Simulation summary

We ran DD-PBE0 on HSE06 geometries on Al_{Hf} in monoclinic hafnium oxide (charge 0, spin 1/2, about C1 symmetry, nucleus: Hf with 7 O at 2.04 to 2.29 Å, 2.29 Å from the atom with the most spin) (remark: a lower, rearranged state exists; the isotropic part lacks core polarization) and found that its Hf-177 isotropic HFCC is -13.8 MHz and its axial hyperfine constant b of hafnium-177 with A∥ = a + 2b is -0.70 MHz.